Calculated properties

hexagonal Zr₃C₂Si (P6₃/mmc, No. 194)
functional: PBEsol
bulk modulus: 179 GPa

monoclinic MgNbVO₂F₈ (Cm, No. 8), uniaxial strain ε = +2.4% along [100]
functional: r²SCAN+rVV10
energy relative to the unstrained cell: 1.201 meV/atom
uniaxial stress, positive in tension: 1.095 GPa

cubic gallium niobate (F4̄3m, No. 216), uniaxial strain ε = +0.75% along [110]
functional: HSE06+BSE
binding energy of the lowest direct exciton: 2.563 eV
energy of the lowest bright exciton: 4.254 eV
refractive index at 589 nm with excitons: 1.678

tetragonal Mg₅Se₂Te₃ (I4̄m2, No. 119)
functional: vdW-DF-C09
remark: without LO-TO splitting
highest zone-center phonon: 309 cm-1